Computed values

Q: What does r²SCAN+rVV10 give for Er2SnTe (No. 141)?
A: The formation energy E_f of the most favorable swap defect between two different elements is 0.30 eV.

Task: estimate the r2SCAN result for Nd4CuTe3 (No. 65).
Answer: formation energy E_f of the most favorable swap defect between two different elements 0.03 eV

Q: What does r2SCAN give for HfCoSi (No. 62)?
A: The formation energy E_f of the most favorable swap defect between two different elements is 2.55 eV.

Q: What does r2SCAN give for B2 MnNi (Pm-3m) (elements: metals)?
A: The formation energy E_f of the most favorable swap defect between two different elements is 1.44 eV.

Task: estimate the r2SCAN result for Fe7Ir (Im-3m).
Answer: formation energy E_f of the most favorable swap defect between two different elements 0.12 eV

Q: What does r2SCAN give for TiMnFe4 (No. 216)?
A: The formation energy E_f of the most favorable swap defect between two different elements is 0.43 eV.

Task: estimate the r²SCAN+rVV10 result for Sb3AsTe3 (R-3m).
Answer: formation energy E_f of the most favorable swap defect between two different elements -0.01 eV

Task: estimate the r2SCAN result for orthorhombic ZnSnN2 (Pna21).
Answer: formation energy E_f of the most favorable swap defect between two different elements 1.14 eV

Q: What does r²SCAN+rVV10 give for Ag2ZnSiTe4 (I-4)?
A: The formation energy E_f of the most favorable swap defect between two different elements is 0.37 eV.

Q: What does r2SCAN give for Cu2BeGeS4 (No. 82)?
A: The formation energy E_f of the most favorable swap defect between two different elements is 0.55 eV.

Q: What does r2SCAN give for BaBi2O4 (C2/m)?
A: The formation energy E_f of the most favorable swap defect between two different elements is 1.25 eV.

Q: What does r2SCAN give for Ba2Rh2Sn (No. 15)?
A: The formation energy E_f of the most favorable swap defect between two different elements is 1.35 eV.

Q: What does r2SCAN give for Tb4CuS3 (No. 65) (remark: another defect is cheaper)?
A: The formation energy E_f of the most favorable swap defect between two different elements is 6.47 eV.

Task: estimate the r2SCAN result for HfMnFe4 (F-43m).
Answer: formation energy E_f of the most favorable swap defect between two different elements 0.01 eV

Task: estimate the r²SCAN+rVV10 result for Ag2BeGeS4 (No. 82).
Answer: formation energy E_f of the most favorable swap defect between two different elements 1.11 eV

Q: What does r2SCAN give for Hf2Ge (No. 189)?
A: The formation energy E_f of the most favorable swap defect between two different elements is 4.44 eV.